First-principles data

| formula | theory | d(N–H) at the transition state for the bond being cleaved [angstrom] | abs(ν$_{imag}$) at the TS, rigid slab [cm⁻¹] | q$_{ads}$(TS), net Bader charge [e] | ΔE$_{ZPE}$‡ for the forward reaction [eV] |
|---|---|---|---|---|---|
| the reaction MoO(NH2)Cl* → MoO(NH)Cl* + H* on Mo/N-terminated β-Mo2N(001) | rev-vdW-DF2 | 1.40 | 1280 | -1.03 | -0.21 |